Computed values

Compound & Symmetry & Case & Functional & Electron DP constant [eV] \\
\hline
TlAgBi2Se4 & R-3m & temperature: 600, bands: hse06, carriers: electrons, doping: 19 & strained cells' levels (r2SCAN, without spin-orbit coupling) & 3.8 \\
Sr$_4$Sb$_2$Se & I$\bar{4}$2d & temperature: 300, bands: hse06, carriers: electrons, doping: 19 & strained cells' levels (r2SCAN, without spin-orbit coupling) & 2.8 \\
Mg2ZnSbAs & P3m1 & temperature: 300, bands: hse06, carriers: electrons, doping: 19 & strained cells' levels (r2SCAN, without spin-orbit coupling) & 1.9 \\
CuGa3As2Te2 & P-4m2 & - & strained cells' levels (r2SCAN, without spin-orbit coupling) & 7.3 \\
Cu$_2$MoO$_4$ & P2/c & temperature: 900, bands: hse06, carriers: electrons, doping: 19 & strained cells' levels (r2SCAN, without spin-orbit coupling) & 1.6 \\
CaZn$_2$As$_2$ & P$\bar{3}$m1 & temperature: 600, bands: hse06, carriers: electrons, doping: 19 & strained cells' levels (r2SCAN, without spin-orbit coupling) & 6.7 \\
TlCuHfTe3 & Pnma & - & strained cells' levels (r2SCAN, without spin-orbit coupling) & 1.0 \\
pyrite-type GeO$_2$ & - & temperature: 300, bands: hse06, carriers: electrons, doping: 19 & strained cells' levels (r2SCAN, without spin-orbit coupling) & 13.5 \\
CsCuO & Cmcm & temperature: 900, bands: hse06, carriers: electrons, doping: 19 & strained cells' levels (r2SCAN, without spin-orbit coupling) & 0.4 \\
MgPo & F$\bar{4}$3m & - & strained cells' levels (r2SCAN, without spin-orbit coupling) & 2.9 \\
MgAl2SnSb4 & I-4 & temperature: 600, bands: hse06, carriers: electrons, doping: 19 & strained cells' levels (r2SCAN, without spin-orbit coupling) & 1.9 \\
MgCd$_2$ZnO$_4$ & Imma & - & strained cells' levels (r2SCAN, without spin-orbit coupling) & 4.5 \\
CdAs$_2$Cl$_2$ & R$\bar{3}$m & temperature: 900, bands: hse06, carriers: electrons, doping: 19 & strained cells' levels (r2SCAN, without spin-orbit coupling) & 5.3 \\
RaPo & Fm$\bar{3}$m & temperature: 600, bands: hse06, carriers: electrons, doping: 19 & strained cells' levels (r2SCAN, without spin-orbit coupling) & 3.0 \\
Pb$_4$MgSe$_5$ & I4 & temperature: 600, bands: hse06, carriers: electrons, doping: 19 & strained cells' levels (r2SCAN, without spin-orbit coupling) & 1.3 \\
GaAlSb$_2$ & P$\bar{4}$m2 & temperature: 300, bands: hse06, carriers: electrons, doping: 19 & strained cells' levels (r2SCAN, without spin-orbit coupling) & 5.2 \\